DFT results

Calculations on an O atom (neighbours Ga at 1.84 Å (which has 4 O), Zn at 2.02 Å (4 O), In at 2.09 Å (6 O)) in low-density a-InGaZnO4 (ρ = 4.75 g/cm³) (pristine structure from quench run 3, 1 eV line broadening, absolute energy scale set by the measured peak of ZnO) with r²SCAN with a full core hole (remark: not checked against measurements; a learned potential made the glass) yield a cross section at the 1st of 4 maxima in the O K-edge NEXAFS spectrum of 0.82 Mb, an oxygen K-edge photoabsorption cross section at peak 2 of 4 of 0.93 Mb, an O K-edge NEXAFS cross section at the 3rd of 4 maxima of 0.58 Mb and an O K-edge absorption cross section at the 4th of 4 peaks of 0.44 Mb.